Calculated properties

We ran DFT-PBEsol on Mn randomly substituted for Cu in cubic Cu [Fm-3m, No. 225] (c = 2.9/100 per lattice site, FM starting guess) (remark: from only two cells) and found that its mass per unit volume is 9.25 g cm⁻³ and its ΔV/V_0 vs. the defect-free crystal with equal site count (uncertainty ≥ 0.5 percentage points) is 0.9 %. When the reaction SiHCl3* → SiHCl2* + Cl* on Si-terminated MnP-type RhSi(011) (axes b < a < c) precovered with 3.8 CH2CHCH2 per nm² (1.58 nm² cell) is calculated with optB88-vdW//rev-vdW-DF2 (remark: the same calculation in rev-vdW-DF2 missed its lab check on clean surfaces' barriers; the layer has a lower arrangement that the search missed; the layer rearranges into a higher form than its reference, and a lower one may exist; the saddle is mainly another motion than the bond's breaking; further bonds break past the saddle), the E_a from the adsorbed reactant is 0.44 eV. We ran HSE06 on r²SCAN geometries on an In atom (bonded to 6 O; to 5 O without the defect; 3.33 Å from the defect) at an O vacancy with one H 3.1 Å away (charge -1; as H on metal; the missing O was bonded to 1 Ga and 2 Zn; the metals nearest to the vacant site are Zn at 1.6 Å, Ga at 1.6 Å, Zn at 2.2 Å, Zn at 2.6 Å and In at 3.3 Å) in amorphous In-Ga-Zn oxide (In:Ga:Zn = 2:1:1) (remark: such values missed their lab check, which had only other elements; a learned potential made the glass; the structure isn't a minimum in HSE06; it may ionize in a larger cell; metals trap two of the electrons, and in HSE06 such forms are almost never as stable as charge +1; the sign means little, as η is near 1) and found that its ¹¹⁵In nuclear quadrupole coupling constant (C_Q) is -178 MHz. When a Mg atom occupying an Al lattice site neighboring a N atom occupying an O lattice site in rhombohedral LaAlO3 (charge +2, atom: Mg with 5 O at 1.93 to 1.99 Å, part of the defect) is calculated with PBEsol ΔSCF on r²SCAN geometries (remark: such values missed their lab check, which had only other elements; the frozen core may make Mg's shifts 10 to 20% too large), the Mg 2p core-level binding energy shift relative to substitutional Mg on the Al site in charge state -1 is 0.75 eV. We ran DFT-r2SCAN on Sb-site-doped InSb (F-43m) with 2.3×10²⁰ Bi atoms per cm³ (1.56% of that sublattice) (ordered neutral dopants, r2SCAN+rVV10 lattice parameters of the pristine host, spin-orbit coupling neglected) (remark: not checked against measurements) and found that its free-carrier-to-dopant ratio n_free/N_dop (carriers in host bands) is 0.00. When Al–N bond scission in aqueous Al(OH)2(H2O)-NHAl(OH)2(H2O), a molecular model of AlN, by H2O with the aid of NH3 (3 extra explicit H2O, [etchant] = 1 M, hydrolysis pathway) is calculated with PBE0-D3(BJ)/SMD//B3LYP-D4 (remark: this method missed its lab check; the metal has fewer neighbors than in many solids, so may react far more easily than its film; the metal may hold too few waters; ωB97M-V's barriers on metals are below measured ones; forms with a further bridge, which can be much lower, were left out), the Gibbs energy of activation at 25 °C taken as the largest increase from the reactants or any preceding minimum is 50.1 kJ/mol and the log10 of the pseudo-first-order Eyring rate constant per bond in s⁻¹ at 25 °C and 1 mol/L etchant is 4.0. When the etch step CF4(g) → CF3 (on 1 Si) + F (on 1 Si), with the surface's Si-Si parted (CF4 breaking its C-F bond) on bare silicon (111) surface, 2×2 adatom–rest-atom reconstruction (1.54 nm^2 surface supercell) is calculated with rev-vdW-DF2//r²SCAN+rVV10 (remark: not checked against measurements; a spin crossing wasn't calculated), the energy barrier from the adsorbed state is 1.51 eV, the E_TS − E_separated reactants is 1.32 eV, the reverse activation energy is 3.31 eV and the overall barrier (largest rise from any state to a later one) is 1.51 eV. We ran r²SCAN with HSE06 band edges on a Sc atom occupying a Ba lattice site in rhombohedral BaTiO3 [R3m, No. 160] (using elemental reference phases for the atomic chemical potentials) (remark: not checked against measurements) and found that its midgap formation energy is -0.47 eV and its ground-state defect charge for E_F − E_V = E_g/2 is 1 e. We ran RPBE on substitutional Ti–V_Rh pair diffusion along the Σ3 (112)[1-10] symmetric tilt grain boundary in CsCl-type RhAl (remark: not checked against measurements; a path might leave an antisite behind) and found that its migration activation energy E_a,m parallel to [1-10] is 2.75 eV. When a surface Ti atom (bonded to 8 Si, and to N of the adsorbate; 0.2 Å above the adsorbate-free surface's top heavy atom; one of 2 alike) beside intact adsorbed Hf(NEtMe)4 on pristine (001) facet of C54-type TiSi2 (surface coverage 0.64 nm⁻²) is calculated with PBEsol ΔSCF on r²SCAN+rVV10 geometries (remark: its lab check passed, but had no case like this; the thin slab distorts; the surface is metastable, as it has a lower form; its calibration, in a metal, may not carry over), the Ti 2p3/2 binding energy (referenced to the Fermi level, calibrated to one measured line) is 454.13 eV. When Ti on Hf's site next to interstitial O in monoclinic HfO2 [P21/c] (charge +1, spin 1/2, about C1 symmetry, nucleus: Hf with 8 O at 2.04 to 2.75 Å, 2.75 Å from the atom with the most spin) is calculated with DD-PBE0 on HSE06 geometries (remark: the isotropic part lacks core polarization), the ¹⁷⁷Hf isotropic hyperfine parameter a_iso is 3.57 MHz and the dipolar ¹⁷⁷Hf hyperfine coupling constant T (A∥ = a_iso + 2T) is 1.59 MHz. We ran DFT-r2SCAN on wurtzite CdSe (P63mc) with Cl on 6.25% of the Se sites (1.1×10²¹ cm⁻³) (periodic array of neutral dopants, at the undoped r2SCAN+rVV10 lattice) (remark: not checked against measurements) and found that its mean Δa/a_0 (free cell) is 0.366 %, its c-axis strain ε_c for an unconstrained cell is 0.435 %, its in-plane lattice strain (⊥ c) on relaxing the cell is 0.332 %, its linear lattice strain per unit dopant concentration is 3.33 Å3 and its calculated change in E_g due only to the lattice strain from the dopants is -0.028 eV.